formula, symmetry, method, result, experiment
ZrTi2O5, P21/c, r²SCAN+U, density 4.95 g/cm³; energy above competing phases 23 meV/atom, -
SiO, C2221, r2SCAN, density 2.40 g/cm³; energy above competing phases 67 meV/atom; cohesive energy 5.95 eV/atom, SiO (phase not stated): density 2.18 g/cm³ (300 K)
WRe6C3N, P63mc, r2SCAN, density 18.06 g/cm³; energy above competing phases 70 meV/atom; cohesive energy 7.44 eV/atom; states at Fermi level 0.23 per eV per atom, -
MgZn2Be2Te5, Pna21, r²SCAN+rVV10, density 5.06 g/cm³; energy above competing phases 24 meV/atom; cohesive energy 3.13 eV/atom, -
Nb6Ga4H, Pm, r2SCAN, density 8.23 g/cm³; cohesive energy 5.21 eV/atom; states at Fermi level 0.298 per eV per atom, -
Hf2MnCo, Fm-3m, r2SCAN, density 12.58 g/cm³; energy above competing phases 85 meV/atom; cohesive energy 5.36 eV/atom; states at Fermi level 0.35 per eV per atom, -
InGeRuO6, P-31c, r2SCAN, density 6.42 g/cm³; energy above competing phases -10 meV/atom; cohesive energy 4.83 eV/atom, -
Sr3Ni8B8, C2/m, r2SCAN, density 5.30 g/cm³; energy above competing phases 56 meV/atom; cohesive energy 5.19 eV/atom; states at Fermi level 0.28 per eV per atom, -
Mn3As2, Ibam, r²SCAN+rVV10, density 5.13 g/cm³; cohesive energy 3.71 eV/atom, -
BaInNb2N5, Pna21, r²SCAN+rVV10, density 5.43 g/cm³; energy above competing phases 45 meV/atom; cohesive energy 5.67 eV/atom, -
WNiCu2, Pm, r2SCAN, density 12.42 g/cm³; energy above competing phases 53 meV/atom; states at Fermi level 0.44 per eV per atom, -
FeCrTe5, Cmcm, r²SCAN+rVV10, density 6.27 g/cm³; energy above competing phases 272 meV/atom; cohesive energy 2.96 eV/atom; states at Fermi level 0.42 per eV per atom, -
MnFeIn2O6, P-6m2, r²SCAN+U, density 6.18 g/cm³; energy above competing phases 11 meV/atom, -
Sr2RuO5, P4/mcc, r2SCAN, density 4.96 g/cm³; energy above competing phases 130 meV/atom; cohesive energy 5.06 eV/atom; states at Fermi level 0.11 per eV per atom, -
CaZnUO5, Pca21, r2SCAN, density 6.50 g/cm³; energy above competing phases 70 meV/atom; cohesive energy 5.85 eV/atom, -
Bi2Sb2Se3, R-3m, r²SCAN+D4, density 7.09 g/cm³; energy above competing phases 5 meV/atom; states at Fermi level 0.06 per eV per atom, -